DFT results

RPBE on rescaled r2SCAN geometries run on Cu in Fm-3m, free-standing 1.86 nm thick (111) film, 9 atomic layers, with 9 H atoms/nm² adsorbed in an ordered layer on the top face finished: density of states at the Fermi energy per conductor atom = 0.317 states/(eV atom)
r2SCAN+rVV10 run on amorphous SiO2 with 4.1 OH per nm², reaction O-H* + RuO4 → O-RuO3(OH)* at a full inhibitor layer of acetic acid (bound by AcOH + OH* → C2H3O2* + H2O; 3.4 per nm²), less one molecule per cell,, 1.45 nm² cell (remark: not checked against measurements; one patch of a glass that a learned potential made; the slab has a lower form) finished: TS energy relative to separated reactants = 0.80 eV, reaction barrier from the adsorbed state = 1.35 eV, shift of the transition-state energy by the inhibitor, inhibited less uninhibited surface, each at its best site = 0.16 eV, energy change of reaction from isolated reactants to adsorbed products = 0.56 eV
DD-PBE0 on HSE06 geometries run on rock-salt MgO, Oᵢ defect, charge -1, spin 1/2, about D3d symmetry, nucleus: O with 3 Mg at 1.85 Å and 1 O at 1.88 Å, part of the defect and with the most spin, mean of 2 alike (remark: this charge is never the stable one) finished: ¹⁷O Fermi contact term = -143 MHz, axial component of the ¹⁷O hyperfine tensor, (A∥ − A_iso)/2 = -80.2 MHz, oxygen-17 quadrupole coupling constant (QCC) = -7.20 MHz, Voronoi spin population of the atom = 0.474 electrons
optB88-vdW//rev-vdW-DF2 run on atomic H adsorbed on Al/Sc-terminated Al3Sc(111) precovered with 6.9 H per nm², slab cell with a surface area of 2.03 nm² (remark: the same calculation in rev-vdW-DF2 missed its lab check on clean surfaces; the search may have missed a lower arrangement of the layer; the clean surface's cell may differ in width) finished: adsorption energy relative to that on the clean surface (positive = destabilized) = 0.26 eV
r²SCAN run on Ti at the symmetric (112̄3)[11̄00] tilt GB in Ru (hcp), number of solute atoms per unit GB area = 1.21 nm⁻² (remark: this method missed its lab check) finished: E_seg at the most stable site (reference: most stable site in bulk Ru, negative = bound) = -0.82 eV
r²SCAN run on N DB with two Si back bonds near the Si₃N₄/(001) Si interface, 4.1 Å into the amorphous Si3N4 from interface 2, total charge 0, reaction: N• + H2 → N-H + H (remark: one path at one site in one model; the start was held apart, and is no minimum; the H2 is bound to the site; the released atom ends up bonded, not free; a carrier stays in the bands, so the reacting atoms have another charge; not checked against measurements) finished: reaction energy, ΔE = -0.82 eV
PBEsol + Boltzmann transport with a constant mean free path run on MgAu2Ga in P63/mmc, r2SCAN structure (remark: not checked against measurements) finished: three-axis average of the transverse orbital MR at a field-mean free path product of 100 T nm = 1.9 %, three-axis average of the transverse orbital MR at a field-mean free path product of 1000 T nm = 42 %, longitudinal Lorentz-force magnetoresistance Δρ/ρ_0 (three-axis mean, B × mean free path = 100 T nm) = 0.71 %, longitudinal Lorentz-force magnetoresistance Δρ/ρ_0 (three-axis mean, B × mean free path = 1000 T nm) = 13 %
PBE0-D3(BJ) run on gas-phase reaction P(iBu)3 → PH(iBu)2 + Me2C=CH2 (remark: not checked against measurements) finished: ΔH‡_298K for a single step = 290.3 kJ/mol, single-step entropy of activation, ΔS‡, at 298 K and 1 bar = 4 J/(mol K)
r2SCAN with semicore states run on amorphous InGaZnO4 of low density (5.53 g/cm³), In atom (bonded to 6 O at 2.05 to 2.37 Å), defect-free, quenched sample 7 (remark: such values missed their lab check, which had only other elements; a learned potential made the glass) finished: ¹¹⁵In quadrupolar coupling constant C_Q = 251 MHz
ωB97M-V/SMD//B3LYP-D4 run on Si-N bond scission by aqueous HF in Si(NHSiH₃)₂(NH₂)-NH₂ (a model cluster for Si3N4), microsolvated by 3 extra waters, 1 mol/L etchant, associative route (remark: this method missed its lab check; ωB97M-V's Si-N barriers are far below those from measured etch rates) finished: free energy of activation ΔG_act (25 °C, max. rise from reactants or any prior minimum) = 19.1 kJ/mol, log10(k_Eyring/s⁻¹) per bond at 25 °C with 1 mol/L etchant = 9.5
rev-vdW-DF2 run on Hf(N(CH₃)₂)4* → Hf(N(CH₃)₂)3* + N(CH₃)₂* on the Hf/N-terminated HfN(100) surface (remark: this method missed its lab check; the program warned about an electronic state) finished: activation energy from the adsorbed reactant = 0.64 eV, apparent activation barrier, referenced to the gas-phase reactant = -2.53 eV
PBEsol + Boltzmann transport with a constant mean free path run on Pt3Ga in P4/mbm, r2SCAN structure (remark: not checked against measurements) finished: three-axis average of the transverse orbital MR at a field-mean free path product of 100 T nm = 2.0 %, three-axis average of the transverse orbital MR at a field-mean free path product of 1000 T nm = 51 %, longitudinal Lorentz-force magnetoresistance Δρ/ρ_0 (three-axis mean, B × mean free path = 100 T nm) = 0.99 %, longitudinal Lorentz-force magnetoresistance Δρ/ρ_0 (three-axis mean, B × mean free path = 1000 T nm) = 20 %
optB88-vdW//rev-vdW-DF2 run on the reaction CHCHCH* → C2H2* + CH* on Al/Ir-terminated IrAl(110) (remark: not checked against measurements) finished: ΔE_r (each adsorbed species calculated separately) = 0.35 eV
rev-vdW-DF2//r2SCAN+rVV10 run on NH₃/Si(111):OH, with each top-layer Si bonded to a single OH, associative (non-dissociative) adsorption at 0.87 nm⁻² (remark: not checked against measurements; an idealized termination) finished: adsorption energy, defined as E(adsorbate/surface) − E(surface) − E(free adsorbate) = -0.73 eV
HSE06 + transition-state theory with a kT/h prefactor run on a regular Hf-O bond near the interface of amorphous HfO2 on amorphous InGaZn4O7, 0.9 Å into the amorphous HfO2 from interface 1, total charge 0, reaction: Hf-O + H2 → Hf-H + H-O (remark: one path at one site in one model; not checked against measurements) finished: log10 of the ZPE-corrected reverse rate constant in s⁻¹ at 125 °C = 2.2, log10 of the ZPE-corrected reverse rate constant in s⁻¹ at 400 °C = 6.8
a collision-limit estimate on r2SCAN-D4//PBE0-D3(BJ) run on gas-phase reaction [Mg(NCO)2]2 → 2 Mg(NCO)2 (remark: not checked against measurements) finished: log10(k∞,max/s⁻¹) at 200 °C = -5.5, log10(k∞,max/s⁻¹) at 300 °C = -1.5, log10(k∞,max/s⁻¹) at 400 °C = 1.3
RPBE ΔSCF on r2SCAN+rVV10 geometries run on pristine NiSi(010) in the Pnma setting with b as the smallest lattice parameter, surface Si atom (bonded to 4 Ni and Si, and to N of the adsorbate; level with the adsorbate-free surface's top heavy atom) beside intact adsorbed HNEt2, θ = 0.89 nm⁻² (remark: its lab check passed, but had no case like this; the thin slab distorts; the surface is metastable, as it has a lower form) finished: binding energy E_b of the silicon 2p3/2 level with respect to the Fermi energy after calibration to one experimental line = 99.88 eV, silicon 2p3/2 core-electron binding energy shift (ΔCEBE) from the same level in the substrate = 0.21 eV
optB86b-vdW run on PtSe₂/Ga₂Se₃ heterobilayer with polar α-In₂Se₃-type Ga₂Se₃, 1×1 overlayer on a 1×1 polar layer strained to match it, going from the state polarized away from PtSe₂ to the state polarized toward it (remark: not checked against measurements) finished: ΔE/A = 1.82 meV/Å^2, change in the vacuum-to-vacuum electrostatic potential difference, Δ(φ_above − φ_below) = 2.164 V, change in the site-averaged electrostatic potential difference (PtSe₂ minus polar layer) = 1.016 V
ωB97M-V//ωB97X-D3(BJ) run on the gas-phase dissociative ionization e⁻ + Mo(PH3) → Mo⁺ + PH3 + 2 e⁻ (remark: not checked against measurements; a species has a lower, rearranged form) finished: thermochemical onset at 0 K = 7.04 eV
HSE06 on r2SCAN+rVV10 geometries run on In substituting for Al at the 180° domain wall on (112̄0) in wurtzite AlN, armchair 180° wall, charge state 0, A = 107 Å² per defect, wall moved as a whole and held flat (remark: not checked against measurements) finished: energy barrier for the domain wall to step through the defect in the easier direction = 1.988 eV, barrier to the wall stepping through the defect in the less favorable direction = 1.988 eV, overall activation energy for the domain wall to cross the defect, easier direction = 2.227 eV, overall DW propagation barrier across the defect site (harder direction) = 2.227 eV, DW migration barrier, defect-free, same wall area = 2.017 eV
GGA-PBEsol run on rock-salt NTi in Fm3̄m, no. 225, In_Ti defect (remark: not checked against measurements) finished: hydrostatic strain-induced shift in formation energy at ΔV/V = -1.5% = 196 meV, hydrostatic strain-induced shift in formation energy at ΔV/V = +1.5% = -191 meV, E_f(ε) − E_f(0) for biaxial strain ε = -2% in the (001) plane = 419 meV, E_f(ε) − E_f(0) for biaxial strain ε = +2% in the (001) plane = -409 meV, formation energy relative to the unstrained crystal at -1% strain under [100] uniaxial stress = 86 meV, formation energy relative to the unstrained crystal at +1% strain under [100] uniaxial stress = -86 meV
PBEsol ΔSCF on r2SCAN geometries run on cubic diamond (C), V_C–Ge_C center, charge -2, atom: Ge with 6 C at 2.00 Å, part of the defect (remark: such values missed their lab check) finished: Ge 2p BE shift referenced to the germanium-on-carbon defect with charge 0 = -2.65 eV
LAK on r2SCAN geometries run on heavily gallium-doped ZnO (P63mc, 6.25% of the zinc replaced, 2.6×10²¹ dopant atoms/cm³), non-SOC calculation, ordered array of neutral impurities, host at its undoped r2SCAN lattice constants (remark: the same calculation in HSE06 missed its lab check) finished: calculated band gap change of the undoped host at the same electron concentration in a jellium background = -0.026 eV, upward shift of the absorption onset energy (pristine host, same electron density, uniform neutralising background) = 1.948 eV, Drude effective mass of the pure host with as many conduction electrons on a homogeneous positive background = 0.579 m₀, unscreened Drude plasma energy with the dopants replaced by jellium at the same free-electron density = 2.51 eV
r²SCAN run on amorphous In-Ga-Zn-O (In:Ga:Zn = 2:1:1), O atom (bonded to 1 In, 1 Ga and 1 Zn; 2.96 Å from the defect) at an O vacancy holding one H (charge +1; as H on metal; the missing O was bonded to 2 In and 2 Zn; nearest metals Zn at 2.0 Å, In at 2.2 Å, In at 2.2 Å, Zn at 2.5 Å and Zn at 3.5 Å) (remark: such values missed their lab check; a learned potential made the glass) finished: C_Q(¹⁷O) = 3.50 MHz, EFG asymmetry parameter η = 0.57